Calculated properties

gas-phase reaction Ni(CO)3(SMe2) → Ni(CO)2(SMe2) + CO / PBE0-D3(BJ) / Ni-C distance to the leaving ligand in the reactant 1.782 Å / total Wiberg-Mayer bond order to the leaving ligand 0.69 / relaxed force constant of the bond that breaks 248 N/m / Bader charge on the leaving ligand in the reactant -0.19 e / electronic dissociation energy to unrelaxed fragments 183 kJ/mol
gas-phase reaction NiCp2 → NiCp + Cp / PBE0-D3(BJ) / Ni-C distance to the leaving ligand in the reactant 2.182 Å / total Wiberg-Mayer bond order to the leaving ligand 0.90 / Bader charge on the leaving ligand in the reactant -0.42 e / electronic dissociation energy to unrelaxed fragments 387 kJ/mol